Calculated properties

ωB97M-V with measured sublimation enthalpies and rev-vdW-DF2's formation energy of the solid gives the reaction 3 MoO2Br2(g) + 5 Si2Cl6(g) + 15 H2(g) → Mo3Si(s) + 3 SiBr2(g) + 6 SiO(g) + 30 HCl(g) (remark: this method missed its lab check) a ΔH_r at 298 K of 26.02 eV.

LAK on r²SCAN geometries predicts that a Ga atom (bonded to 4 O; 2.64 Å from the defect) at interstitial H (charge -1; as a hydroxyl; nearest metals In at 2.6 Å, In at 2.6 Å, Ga at 2.6 Å, In at 3.0 Å and In at 3.1 Å) in amorphous In-Ga-Zn oxide (In:Ga:Zn = 2:1:1) (remark: such values missed their lab check; a learned potential made the glass; it may ionize in a larger cell; metals trap two of the electrons, and in HSE06 such forms are almost never as stable as charge +1; includes a lasting rearrangement of the glass) has a ⁷¹Ga quadrupolar coupling constant C_Q of -11.2 MHz.

r2SCAN predicts that lutetium-doped ZrO2 in the polar Pca2_1 phase, Lu on 6.25% of cation sites with compensating V_O on 1.56% of O sites (fully relaxed, one Zr30Lu2O63 special quasirandom structure (SQS), single-domain, x_1 along the long axis and x_3 along P, with P referenced to fluorite) (remark: not checked against measurements) has a d33 piezoelectric coefficient of -1.5 pm/V, a d31 piezoelectric coefficient of -2.7 pm/V, a d32 piezoelectric coefficient of -3.0 pm/V, a d15 piezoelectric coefficient of -3.1 pm/V, a d24 piezoelectric coefficient of 8.9 pm/V and a thin-film piezoelectric coefficient d33,f along c, substrate-clamped of -3.29 pm/V.

r2SCAN gives cubic boron monoarsenide in F-43m, cubic (pure shear stress on the (111) plane in the [11-2] direction) an energy increase ΔE relative to the unsheared crystal at 21% shear strain of 186.6 meV atom⁻¹, an energy increase ΔE relative to the unsheared crystal at 24.5% shear strain of 241.5 meV atom⁻¹, an energy increase ΔE relative to the unsheared crystal at 28% shear strain of 299.7 meV atom⁻¹, an energy increase ΔE relative to the unsheared crystal at 31.5% shear strain of 360.1 meV atom⁻¹, an energy increase ΔE relative to the unsheared crystal at 35% shear strain of 422.1 meV atom⁻¹ and an energy increase ΔE relative to the unsheared crystal at 38.5% shear strain of 485.1 meV atom⁻¹.

B3LYP-D4/C-PCM with no outer waters gives [Sr(C6H4O2)(H2O)6](aq) (distorted dodecahedral, singlet, ligand bound by 2 phenolic O; ligand, in any protonation state: catecholate) a shortest bond length from Sr to the ligand's phenolic O of 2.494 Å, a longest bond length from Sr to the ligand's phenolic O of 2.645 Å, a shortest Sr–O_w bond distance of 2.577 Å and a length of the longest strontium–water bond of 2.718 Å.

PBEsol (partly with r²SCAN force constants) + T-matrix and Boltzmann transport predicts that Bi on Al's site in wurtzite AlN (charge +2, no free-carrier scattering, 1e20 defects/cm³) (remark: the same calculation in r2SCAN missed its lab check on dopants that give free carriers; the defect's scattering is probably a little low; from a small supercell, whose images affect the defect strongly) has a 300 K lattice thermal conductivity k_⊥c of 96.1 W/(m K) and a κ_L ∥ c at 300 K of 100 W/(m K).

ωB97M-V//ωB97X-D3(BJ) gives the gas-phase dissociation HOCH2CH2OH⁺ → CH2CH2OH⁺ (rearranged) + OH (parent molecule: ethylene glycol) (remark: not checked against measurements) a reaction energy for dissociation at 0 K of 0.83 eV.

detailed balance with unit sticking on r²SCAN+rVV10//rev-vdW-DF2 gives EtCpH adsorbed on Ru/Si-terminated CsCl-type RuSi(110) (EtCpH: 1-ethylcyclopentadiene) (remark: the same calculation in rev-vdW-DF2 missed its lab check on binding energies) a log10 of the desorption rate constant in s⁻¹ at 200 °C of 2.7, a log10 of the desorption rate constant in s⁻¹ at 300 °C of 5.5 and a log10 of the desorption rate constant in s⁻¹ at 400 °C of 7.4.

HSE06 predicts that the point defect F(i) in alpha-germanium has a nearest-neighbour distance d_NN of F (neighbour: Ge), charge +1 of 1.91 Å.

r²SCAN+rVV10 gives the etch step COF2(g) → COF (on 1 O and 1 Zn) + F (on 2 Zn) (COF2 breaking its C-F bond) on clean wurtzite ZnO(10-10) surface (1.34 nm² slab model) (remark: charges from the smooth valence density) a net Bader charge on the atoms originating from the gas, with the products adsorbed of -0.21 e.

scalar-relativistic r²SCAN gives a neutral F atom interacting with a neutral Ge atom in vacuum (lowest-energy spin-unrestricted solution found) a N_α − N_β at R = 0.45 Å of 1, a N_α − N_β at R = 0.5 Å of 3, a N_α − N_β at R = 0.6 Å of 3, a N_α − N_β at R = 0.7 Å of 3, a N_α − N_β at R = 0.8 Å of 1 and a N_α − N_β at R = 0.9 Å of 1.

LDA predicts that B-substituted wurtzite GaN (4.17% cation-site substitution) ((0001) film, biaxial strain ε = +1%, one quasi-random cation arrangement in a Ga46B2N48 cell) (remark: not checked against measurements) has a lattice constant a of 3.158 Å and a c of 5.075 Å.